DFT results

Crystal & Symmetry & Method & Electron band mass [m₀] \\
\hline
rhombohedral HoTlF6 & R-3, #148 & DFT (r2SCAN) & 0.84 \\
tetragonal VCs2Br5 & I4mm, #107 & r2SCAN+U+rVV10 & 22.00 \\
tetragonal MoSnMnO6 & P42nm, #102 & r2SCAN+U & 1.50 \\
monoclinic C6H10N8O12Sr & C2/c, #15 & r2SCAN+rVV10 & 13.00 \\
alpha-cesium lead triiodide & - & r2SCAN+rVV10 & 0.21 \\
C10H16B2N2O2 & C2/c & r2SCAN+rVV10 & 3.50 \\
rhombohedral GeNb2O6 & R3, #146 & DFT (r2SCAN) & 5.00 \\
Rb3Cd2MnBr9 & P-3m1 & r2SCAN+U+rVV10 & 0.24 \\